First-principles data

SbAlPAs [P-4m2] / PBEsol (remark: without LO-TO splitting) / highest zone-center phonon frequency 390 cm-1
SnSc2Te4 [R-3m] / rVV10 / mean electron effective mass 1.26 m_e
Cu4Ag4Ge [I4/mmm] / vdW-DF-cx / volume 15 Å³/atom
Na2HgSiS2Se2 [Fmm2] / r2SCAN (remark: without LO-TO splitting) / highest zone-center phonon frequency 495 cm-1
Zr2MoRh [P4/mmm] / HISS / calculated band gap 0.0 eV
CaTiNi2 [P4/mmm] / HSE06 / calculated band gap 0.0 eV
CuGa2AsSe2 [I-4m2] / PET-MAD-S 1.6 (machine-learned potential) / volume 22 Å³/atom
CrCo5 [P-62m], on the lattice of CrIr5 / PBEsol (remark: doubtful) / lowest optical phonon at the zone centre (negative if imaginary) 90.50 cm⁻¹